Simulation summary

At the DFT-PBEsol level, NiAs-type magnesium selenide shows a modulus of rigidity (Hill average) of 35.23 GPa, a modulus of elasticity (Hill average) of 89.44 GPa, an energy relative to the rock-salt phase of 9.47 meV/atom, a Poisson's ratio νH in the Hill approximation of 0.269 and an aggregate compressional wave velocity VP of 5.142 km/s.

According to PET-MAD-S 1.6 (machine-learned potential), GeLi2N2 (I4/mmm, tetragonal) has a modulus of rigidity (Hill average) of 16.50 GPa, a modulus of elasticity (Hill average) of 44.17 GPa, an elastic tensor component C11 of 67.89 GPa, an elastic tensor component C12 of 13.77 GPa, an elastic tensor component C13 of 33.37 GPa and an elastic tensor component C33 of 157.8 GPa.